First-principles data

monoclinic InSbSe₄ (P2/m) was studied in r2SCAN+rVV10, where its stiffness matrix element C46 equals 1.0 GPa.
Within DFT (r2SCAN), tetragonal CaPdAu₅ (I-4m2) is found to have a per-atom electron population of the occupied Pd(4d) states of 9.5, a barycentre of the filled part of the Pd 4d band referenced to the Fermi energy of -2.40 eV, a per-atom electron population of the occupied Au(5d) states of 9.8 and a barycentre of the filled part of the Au 5d band referenced to the Fermi energy of -4.43 eV.
Within r2SCAN+rVV10, monoclinic ordered CuI₀.₅Cl₁.₅ (Pm) is found to have a nearest-neighbour Cu–Cl distance of 2.28 Å and a nearest-neighbour Cu–I distance of 2.58 Å.
orthorhombic BaAg₅In₇ (Imm2) was studied in DFT (r2SCAN), where its nearest-neighbour Ag–In distance equals 2.88 Å, its minimum Ag–Ag interatomic distance equals 2.91 Å, its minimum In–In interatomic distance equals 3.00 Å and its nearest-neighbour Ba–In distance equals 3.48 Å.
scheelite-type ErCrO₄ was studied in r2SCAN+U (remark: 4f levels left out), where its distance to the convex hull equals 10 meV/atom, its density equals 6.87 g/cm^3 and its net non-4f magnetic moment equals 0.00 μB per formula unit.
tetragonal Hf₅Co₄Pt (P4/mmm) was studied in DFT (r2SCAN), where its average Bader charge of Hf equals 1.44 e, its average Bader charge of Co equals -1.35 e and its average Bader charge of Pt equals -1.81 e.
Within DFT (r2SCAN), NiPd8Pt2 (C2/m) is found to have a magnetization M of 0.39 Bohr magnetons per atom.
Within r2SCAN+rVV10, rhombohedral K₄La₃CeTe₈ (R-3m) is found to have an absolute local spin moment on Ce including SOC of 1.03 Bohr magnetons and a total spin magnetization with SOC of 0.99 μB per formula unit.